trigonal Rh<sub>2</sub>Ru [P-3m1], point defect N<sub>i</sub>[0], 27-site supercell by HSE -> density of states within about 0.4 eV of the Fermi energy 0.773 states/eV per atom